Computed values

At the DFT (r2SCAN) level, NaLi5Ga7AlSb2Te12 (space group P1) shows a formation energy per atom of -0.67 eV atom⁻¹.
At the DFT (r2SCAN) level, Ni<sub>5</sub>Al<sub>4</sub>Si<sub>4</sub> (space group No. 215) shows a formation energy per atom of -0.53 eV atom⁻¹.
At the hybrid DFT (HSE06) level, TlZn<sub>2</sub>RhSe<sub>4</sub> (space group No. 156) shows a formation energy per atom of -0.70 eV atom⁻¹.
According to r2SCAN+rVV10, Ca<sub>2</sub>CuH<sub>5</sub> (space group No. 40) has a formation energy per atom of -0.53 eV atom⁻¹.
According to r2SCAN+rVV10, SnBi (space group P63/mmc) has a formation energy per atom of 0.07 eV atom⁻¹.
At the DFT (r2SCAN) level, Hf<sub>2</sub>Ti (space group No. 187) shows a formation energy per atom of 0.03 eV atom⁻¹.
At the r2SCAN+rVV10 level, HgZn<sub>3</sub>O<sub>4</sub> (space group No. 4) shows a formation energy per atom of -1.31 eV atom⁻¹.
At the r2SCAN+rVV10 level, Sb2Te3 (space group Pmma) shows a formation energy per atom of -0.10 eV atom⁻¹. In the lab, Sb2Te3 (rhombohedral, R-3m) shows a formation enthalpy of -56.5 kJ/mol (298 K).
At the r2SCANh level, Mg<sub>3</sub>HgSn<sub>4</sub>As<sub>8</sub> (space group No. 81) shows a formation energy per atom of -0.34 eV atom⁻¹.
At the DFT (r2SCAN) level, Sc<sub>4</sub>NiAu<sub>3</sub>Pb<sub>4</sub> (space group No. 186) shows a formation energy per atom of -0.53 eV atom⁻¹.
At the DFT (r2SCAN) level, Hf2Zr2C3 (space group C2/m) shows a formation energy per atom of -0.95 eV atom⁻¹.
According to DFT (r2SCAN), AuZn<sub>16</sub>Sn<sub>8</sub>Si<sub>8</sub>P<sub>31</sub> (space group No. 1) has a formation energy per atom of -0.30 eV atom⁻¹.
According to DFT (r2SCAN), CrSi2N4 (space group R3m) has a formation energy per atom of -0.96 eV atom⁻¹.
At the r2SCAN+rVV10 level, Se2O5 (space group P21/c) shows a formation energy per atom of -0.57 eV atom⁻¹. When it is measured, the formation enthalpy is -408.4 kJ/mol.
According to MS2, Sr<sub>7</sub>Mg<sub>5</sub>Si<sub>8</sub>O<sub>28</sub> (space group No. 8) has a formation energy per atom of -3.00 eV atom⁻¹.
At the r2SCAN+rVV10 level, BaSb<sub>2</sub>As (space group No. 5) shows a formation energy per atom of -0.72 eV atom⁻¹.
At the r2SCAN+rVV10 level, TlTaF<sub>8</sub> (space group No. 42) shows a formation energy per atom of -2.92 eV atom⁻¹.
At the DFT (r2SCAN) level, VWMn<sub>2</sub>Si<sub>8</sub> (space group No. 47) shows a formation energy per atom of -0.24 eV atom⁻¹.
According to r2SCAN+rVV10, W3SeF16 (space group P1) has a formation energy per atom of -2.72 eV atom⁻¹.
According to r2SCAN+rVV10, KBaGd<sub>2</sub>ONI<sub>4</sub> (space group No. 12) has a formation energy per atom of -2.15 eV atom⁻¹.
According to r2SCAN+rVV10, CsTaW<sub>6</sub>S<sub>14</sub> (space group No. 174) has a formation energy per atom of -1.02 eV atom⁻¹.
According to DFT (r2SCAN), Mg<sub>3</sub>CdO<sub>4</sub> (space group No. 47) has a formation energy per atom of -2.46 eV atom⁻¹.
According to DFT (r2SCAN), NaBiS<sub>2</sub> (space group No. 37) has a formation energy per atom of -0.87 eV atom⁻¹.
At the DFT (r2SCAN) level, NbFeAs4 (space group Cm) shows a formation energy per atom of -0.23 eV atom⁻¹.